Simulation summary

* AlNiRuMg [F-43m]: optB88-vdW (remark: doubtful: it includes the strain energy of another functional's geometry) energy of formation -0.40 eV per atom
* InGaNSb [Pmn21], (100) surface, 9.6 Å film: HISS theoretical band gap 1.19 eV
* HgCu2GeS2Se2 [C2], chlorine incorporated on the selenium sublattice (ClSe), substituted fraction x = 1/8: vdW-DF2 (remark: doubtful: the moment doesn't fit the electron count, so bands are partly filled on this k-mesh) theoretical gap between filled and empty levels 0.000 eV
* Ag2AsSe3 [Imm2]: HSE06 density of states within about 0.2 eV of the Fermi level 0.213 states/eV per atom
* ordered In0.5Ga0.5Se [P-6m2], chlorine incorporated on the selenium sublattice (ClSe) (site 2 of 4), substituted fraction x = 1/24: optB88-vdW (remark: doubtful: it includes the strain energy of another functional's geometry) substitution energy 0.18 eV
* Hg2Cd5Se7 [P1]: PBEsol theoretical gap between filled and empty levels 0.018 eV
* Co4FeGe, (100) slab, thickness ≈ 15 Å, indices referred to the ordered cell, Ni substituted for the outermost Co: HISS theoretical band gap 0.00 eV
* Zn3MgSeTe3 [Cm], (010) face, thickness t = 4.3 Å: HSE06 theoretical smallest direct gap 3.579 eV
* TiRb2F5 [Immm], (010) face, thickness t = 6.3 Å: HSEsol net moment 0.12 μB per atom
* Pd2PtGe2 [Cmc21], (010) surface, 13.6 Å film: vdW-DF-cx work function 4.48 eV
* orthorhombic perovskite strontium hafnate [Pnma], phosphorus incorporated on the oxygen sublattice (PO) (site 1 of 2), substituted fraction x = 1/24: r2SCAN net spin moment of the cell 1 μB, largest spin moment on one atom 0.478 μB
* ScInGaN3 [P3m1], neutral Ga vacancy (site 1 of 2), 36-atom cell: r2SCAN theoretical widest gap near the Fermi level 0.263 eV, theoretical gap between filled and empty levels 0.263 eV
* In3Bi2SbTe9 [Cm], 2D sheet, 2 monolayers: HSE06+D3 (remark: doubtful) electron affinity 5.00 eV
* Al3InP2Sb2 [Cmm2], neutral aluminum antisite on the indium site (AlIn), 32-atom supercell, elemental reference states: PET-OMat-S+D3(BJ) (machine-learned potential) defect formation energy -0.41 eV
* BaZn5 [Cmcm], La substituting for Ba, 1 in 4: AM05 (remark: doubtful: it includes the strain energy of another functional's geometry) substitution energy -0.37 eV
* GaCuY2 [P4/mmm], (110) face, thickness t = 7.3 Å: mBEEF theoretical band gap 0.00 eV
* SnGaAu2La [P4/nmm], (100) face, thickness t = 6.8 Å: MS1 work function 3.92 eV
* BaCuO4 [P-1]: r2SCAN volume 14.3 Å³ per atom
* Cu4PdY5 [P4/mmm]: r2SCAN volume 20.9 Å³ per atom
* Mg3CuO4 [Pm-3m]: RPA@r2SCAN energy of mixing from MgO and CuO in the Fm-3m structure 2.315 meV/atom
* BaAu2SnS4 [I222]: PBEsol (remark: without LO-TO splitting) top optical phonon 333 cm⁻¹
* PdRbCsS2 [Imm2], (010) face, thickness t = 11.0 Å: r2SCAN ionization potential 3.94 eV
* Mg2BaAs2 [I4/mmm], neutral lithium interstitial (Li_i), 45-atom supercell, elemental reference states: OFR2 (remark: doubtful: it includes the strain energy of another functional's geometry) defect formation energy 1.10 eV
* tetragonal PTO [P4mm], iridium incorporated on the lead sublattice (IrPb), substituted fraction x = 1/8: PET-OMat-S (machine-learned potential) (remark: doubtful: it relaxed to a cell whose proportions differ from the given one's by over 8%) substitution energy 3.40 eV
* Zn4Cu2AuNi [R-3m]: PBEsol density of states within about 0.4 eV of the Fermi level 0.291 states/eV per atom
* MnSc2Mg2S6, (110) slab, thickness ≈ 10 Å, indices referred to the ordered cell, Te substituted for the outermost S: HSE06 largest spin moment on one atom 4.445 μB
* Cu3Ag5 [C2/m], (100) face, thickness t = 13.5 Å: MEAM (force field) surface energy 0.97 J/m²
* CrCu2S4 [P-42m], 2D sheet, 2 monolayers: rVV10 cleavage energy 0.40 J/m²
* La3IrNi2Sn3 [P-62m], (10-10) surface, 6.4 Å film: PBEsol work function 2.65 eV
* Ti3Br5Cl [Cm]: PET-OMat-S+D3(BJ) (machine-learned potential) bulk modulus 35 GPa
* ZnCu6Pt5 [Immm]: vdW-DF3-opt2 density of states within about 0.4 eV of the Fermi level 0.630 states/eV per atom
* Al4CuTi2 [R3m]: PET-MAD-S 1.6 (machine-learned potential) lowest optical phonon at the zone centre (negative if imaginary) 53.65 cm⁻¹